Ge2ZrHfO6 (space group Pmm2) by PBE → average electron effective mass 0.54 m_0
rhombohedral BTO (space group R3m, rhombohedral), under biaxial strain of -0.8% in the (101̄0) plane by PBE → average electron effective mass 1.13 m_0; vs observed: unstrained BaTiO3 (phase not stated): electron mass = 10 m_e (smallest effective mass, slightly oxygen-deficient)